DFT results

TiNb2Zr3N6 [P3m1] by BLYP (remark: doubtful: it includes the strain energy of another functional's geometry) → E_f -1.61 eV per atom
IrAuS2 [R-3m], ε_[0001] = +2%, uniaxial by HSE06 → strain averaged over the two transverse directions -0.717 %
Sn3PbTe4 [Cmmm] by PBEsol → mean atomic volume 31.7 Å³/atom
Ba2Zn3 [P-3m1] by r2SCAN → E_f -0.18 eV per atom
Cd3HgTe4 [I-42m] by LAK → E_f -0.47 eV per atom
AlCu4Zr [F-43m] by HSE06 → theoretical bandgap 0.00 eV
Au2LaCaAs2 [P-3m1] by HSE06 → theoretical bandgap 0.00 eV
GeCu2O4 [Fddd], biaxially strained by +2% in the (110) plane, cell otherwise fixed by CHGNet 0.3.0 (machine-learned potential) → lowest zone-center optical phonon frequency (negative if imaginary) 84.49 cm-1
MgGeO3 [P21/m] by LMBJ → electron band mass 0.52 m0
ZnCd2SeTe2 [Imm2] by r2SCAN+D4+SOC → mean atomic volume 30.4 Å³/atom
Cu2Mg2AsP [Imma] by r2SCAN → calculated density 4.964 g/cc, nearest-neighbor distance averaged over all atoms 2.516 Å, lattice constant a 5.475 Å, b 5.550 Å, cell length c 12.40 Å, mean As–neighbor distance (9 nearest neighbors) 2.663 Å
Sn4Au2Pd [R-3m], ε_[0001] = +1%, uniaxial by PBEsol → mean atomic volume 22.6 Å³/atom
SnB2O3H2 [P31m] by r2SCAN → directional harmonic mean hole mass ⟨1/mh*⟩⁻¹ 0.525 m0
InCu2Ca [P4/mmm] by PET-OMAD-S (machine-learned potential) → E_f 0.01 eV per atom
Zn2In [Pmmn] by HSE06 → density of states within about 0.2 eV of the Fermi energy 0.324 states/eV per atom
FeZnP2O7 [P1] by PBEsol → lattice constant a 4.559 Å, b 5.088 Å, calculated density 3.967 g/cc, nearest-neighbor distance averaged over all atoms 1.606 Å
CuNiRuNb [Pmmm] by LDA → mean atomic volume 12.7 Å³/atom
CsRbK2BeAs2 [R3m] by LDA+SOC → electron band mass 0.25 m0
MgAgNaSiTe4 [I-4] by PET-OMat-S (machine-learned potential) → Hill shear modulus 7.71 GPa, aggregate Young's modulus Y (VRH) 21.26 GPa, stiffness matrix element C11 43.33 GPa, stiffness matrix element C12 27.23 GPa, stiffness matrix element C13 26.43 GPa, stiffness matrix element C33 28.36 GPa
LaSeF [P-6m2] by PBEsol (remark: doubtful) → static dielectric constant ε0 17.5
Pt6TaSi4 [P-6m2] by HSE06 → density of states within about 0.4 eV of the Fermi energy 0.278 states/eV per atom
1T-NbSe2, under 8 GPa pressure by LDA+SOC → density of states within about 0.2 eV of the Fermi energy 0.548 states/eV per atom, average electron speed at the Fermi level 5.130 10⁵ m/s
AgRuScY [P4mm] by PET-MAD-S 1.6 (machine-learned potential) (remark: without LO-TO splitting) → highest optical phonon frequency at Γ 260 cm-1
Ag2GeS2Se [Cmc21] by r2SCAN (remark: doubtful) → directional harmonic mean hole mass ⟨1/mh*⟩⁻¹ 0.829 m0
wurtzite MgTe by PBEsol → lowest zone-center optical phonon frequency (negative if imaginary) 36.36 cm-1, average lattice thermal conductivity at 300 K 8.319 W m-1 K-1, κ_lat ⊥ c at 300 K 7.864 W m-1 K-1, c-axis κ_lat at 300 K 9.227 W m-1 K-1, average κL at 300 K (isotopically pure) 8.549 W m-1 K-1
MoTa5 [P-3m1] by PBEsol+DMFT → highest long-lived on-site d-electron moment in the paramagnetic (PM) phase 0.080 Bohr magnetons, highest instantaneous on-site magnetic moment of the d electrons 1.734 Bohr magnetons, mass enhancement m*/m 1.012
YLaLiNaTe4 [P2/m] by LDA → mean atomic volume 29.2 Å³/atom
Ba4P2O [Cmce] by r2SCAN+SOC → mean atomic volume 31.9 Å³/atom
CdPb6STe6 [R3m] by HSE06 (remark: without LO-TO splitting) → highest optical phonon frequency at Γ 191 cm-1
ZrTl2Cl4IBr [Cm], +3% isotropic strain within the (001) plane by vdW-DF3-opt1 → theoretical direct band gap 2.541 eV
Au9PtNi2 [C2/m] by PBEsol → bulk modulus K 187 GPa
MoMgSrBaO6 [F-43m], under 15 GPa pressure by TASK → theoretical bandgap 2.95 eV